Calculated properties

Cs2CrF6 (space group Fm-3m) by r2SCAN+U => constant-volume specific heat (Cv, 298 K) 0.448 J g⁻¹ K⁻¹
Sr₆YCrB₆O₁₈ (space group R-3, #148) by r2SCAN+U => constant-volume specific heat (Cv, 298 K) 0.528 J g⁻¹ K⁻¹
Cu₅Na₈O₁₀ (space group Cm, #8) by r2SCAN meta-GGA => constant-volume specific heat (Cv, 298 K) 0.716 J g⁻¹ K⁻¹
RhGdSr₃O₆ (space group R-3c, #167) by r2SCAN meta-GGA => constant-volume specific heat (Cv, 298 K) 0.371 J g⁻¹ K⁻¹